We ran RPBE on r²SCAN geometries on Y impurity in rhodium aluminide in Pm-3m, no. 221 (chemical potentials bounded by the elemental phases or spontaneous vacancy formation, competing compounds not considered) (remark: the same calculation in r2SCAN missed its lab check; this route is in doubt) and found that its equilibrium activation energy of diffusion by Al vacancies, from its most stable site (Rh-rich) is 1.70 eV and its equilibrium activation energy of diffusion by Al vacancies, from its most stable site (Al-rich) is 3.28 eV.